DFT results

clean (001) face of HfO2 in the monoclinic phase, surface Hf atom (bonded to 6 O, and to C of the adsorbate; 0.8 Å below the adsorbate-free surface's top heavy atom) beside reacted AlMe3 (split into C2H6Al (on Hf and O) and CH3 (on Hf)), θ = 0.95 nm⁻²
functional: r2SCAN ΔSCF on r2SCAN+rVV10 geometries
remark: its lab check passed, but had no case like this; the surface is metastable, as it has a lower form; other products may be lower; less sure for a transition metal in a compound
core-level Hf 4f7/2 binding-energy shift (relative to the substrate's own line): 0.06 eV
initial-state part of the Hf 4f7/2 shift (relative to the substrate's own line): 0.03 eV
final-state (screening) part of the Hf 4f7/2 shift (relative to the substrate's own line): 0.03 eV

*MoF6 + *H → *MoF5 + *HF on MoSi2(10-11) (hexagonal, Si-terminated)
functional: harmonic transition-state theory on optB88-vdW//rev-vdW-DF2
remark: the same calculation in rev-vdW-DF2 missed its lab check on barriers; the surface itself rearranges; only an estimate, as no saddle converged
log10 of the forward rate constant in s⁻¹ (200 °C, per site at unit coverages): -3.0
log10 of the forward rate constant in s⁻¹ (300 °C, per site at unit coverages): -0.1
log10 of the forward rate constant in s⁻¹ (400 °C, per site at unit coverages): 1.9
log10 of the backward rate constant in s⁻¹ (300 °C, per site at unit coverages): 6.2

an interstitial H2 molecule in amorphous InGaZnO4 of low density (5.53 g/cm³), mean over sites beside voids
functional: HISS + transition-state theory with r2SCAN prefactors
remark: a learned potential made the glass; not checked against measurements
log10 of the lowest-barrier hop's rate per second (charge 0, from H2 to one H on metal and a hydroxyl, at 100 °C): 1.9
log10 of the lowest-barrier hop's rate per second (charge 0, from H2 to one H on metal and a hydroxyl, at 250 °C): 4.6
log10 of the lowest-barrier hop's rate per second (charge 0, from H2 to one H on metal and a hydroxyl, at 400 °C): 6.1

fragmentation of adsorbed CH3C(C)CH into CH3CC and CH adspecies on Al-terminated Al3Ti(110)
functional: rev-vdW-DF2
remark: this method missed its lab check
activation barrier from the adsorbed reactant: 1.40 eV